Task: estimate the vdW-DF-C09 result for the Ca2IrZn6 (0001) surface (space group No. 164) (slab thickness = 11.9 Å) (remark: doubtful).
Answer: D(E) averaged from about 0.2 eV below to about 0.2 eV above EF 0.426 states/eV per atom

Q: What does LDA give for the iron indium selenide (101) surface (space group No. 121) (slab thickness = 15.4 Å)?
A: The D(E) averaged from about 0.2 eV below to about 0.2 eV above EF is 0.548 states/eV per atom, the spin polarization P close to the Fermi level is -99.71 % and the largest atomic spin magnetic moment is 3.374 μ_B.

Q: What does HSE06 give for a (100)-oriented slab of YPd2Ga (approximately 7 Å thick, with In on the outermost Ga sites)?
A: The D(E) averaged from about 0.2 eV below to about 0.2 eV above EF is 0.498 states/eV per atom.

Q: What does PBEsol give for a (110)-oriented slab of HfIrSn (roughly 9 angstroms thick)?
A: The D(E) averaged from about 0.2 eV below to about 0.2 eV above EF is 0.959 states/eV per atom.

Task: estimate the r²SCAN+D3(BJ) result for the Y2InN (001) surface (space group No. 63) (slab thickness = 7.2 Å).
Answer: D(E) averaged from about 0.2 eV below to about 0.2 eV above EF 0.601 states/eV per atom

Q: What does HSE12 give for a (100)-oriented slab of platinum monoboride (approximately 8 Å thick, with Co on the outermost Pt sites)?
A: The D(E) averaged from about 0.2 eV below to about 0.2 eV above EF is 0.083 states/eV per atom, the spin polarization P close to the Fermi level is -35.46 % and the largest atomic spin magnetic moment is 1.874 μ_B.

Task: estimate the HSE06 result for the Ta9Nb2 (001) surface (space group No. 12) (slab thickness = 10.9 Å).
Answer: D(E) averaged from about 0.2 eV below to about 0.2 eV above EF 1.032 states/eV per atom

Q: What does r²SCAN+SOC give for TaPt5 (space group No. 12)?
A: The D(E) averaged from about 0.2 eV below to about 0.2 eV above EF is 0.581 states/eV per atom.

Q: What does LDA give for the TiTa2Mo3 (110) surface (space group No. 123) (slab thickness = 9.0 Å)?
A: The D(E) averaged from about 0.2 eV below to about 0.2 eV above EF is 1.027 states/eV per atom.

Task: estimate the rev-vdW-DF2 result for a 2D sheet of Nb2MoSe6 (space group No. 12) (2L).
Answer: D(E) averaged from about 0.2 eV below to about 0.2 eV above EF 0.299 states/eV per atom

Q: What does PBEsol give for dihafnium selenide (space group No. 194)?
A: The D(E) averaged from about 0.2 eV below to about 0.2 eV above EF is 0.395 states/eV per atom.

Task: estimate the vdW-DF-C09 result for Pt7Au2 (space group P-31m).
Answer: D(E) averaged from about 0.2 eV below to about 0.2 eV above EF 1.363 states/eV per atom

Task: estimate the LDA result for the NiAu2Sn4 (110) surface (space group No. 12) (slab thickness = 7.7 Å).
Answer: D(E) averaged from about 0.2 eV below to about 0.2 eV above EF 0.488 states/eV per atom

Task: estimate the BEEF-vdW result for the (100) surface of V3Ru4Ni (space group I4/mmm) (10.5 Å film).
Answer: D(E) averaged from about 0.2 eV below to about 0.2 eV above EF 1.074 states/eV per atom

Q: What does r²SCAN+SOC give for the NbWMo4 (010) surface (space group No. 35) (slab thickness = 6.7 Å)?
A: The D(E) averaged from about 0.2 eV below to about 0.2 eV above EF is 0.854 states/eV per atom.

Task: estimate the r²SCAN+rVV10 result for the Ti5Co6Ni (001) surface (space group No. 71) (slab thickness = 11.8 Å).
Answer: D(E) averaged from about 0.2 eV below to about 0.2 eV above EF 0.831 states/eV per atom